Simulation summary

r2SCAN predicts that Cu2InGaO4 [P-3m1] has a Ga 4s orbital occupancy per atom of 0.6, a barycentre of the filled part of the Ga 4s band referenced to the valence band edge E$_{v}$ of -7.45 eV, a Ga 4p orbital occupancy per atom of 0.8, a barycentre of the filled part of the Ga 4p band referenced to the valence band edge E$_{v}$ of -5.33 eV, an O 2p orbital occupancy per atom of 5.0 and a barycentre of the filled part of the O 2p band referenced to the valence band edge E$_{v}$ of -4.66 eV. r2SCAN gives rhombohedral Sr$_{3}$InAlO$_{6}$ [R$\bar{3}$c, no. 167] an O 2p orbital occupancy per atom of 5.2 and a barycentre of the filled part of the O 2p band referenced to the valence band edge E$_{v}$ of -1.50 eV. r2SCAN predicts that orthorhombic Fe$_{2}$RuGe [Pmmm, no. 47] has a Ge 4p orbital occupancy per atom of 3.0 and a centre of gravity of the occupied Ge 4p states with respect to the Fermi energy of -4.78 eV. r2SCAN+rVV10 gives triclinic C$_{16}$H$_{14}$IN$_{3}$O$_{2}$ [P1, no. 1] a N 2p orbital occupancy per atom of 3.1, a barycentre of the filled part of the N 2p band referenced to the valence band edge E$_{v}$ of -4.91 eV, an I 5p orbital occupancy per atom of 5.0 and a barycentre of the filled part of the I 5p band referenced to the valence band edge E$_{v}$ of -2.09 eV.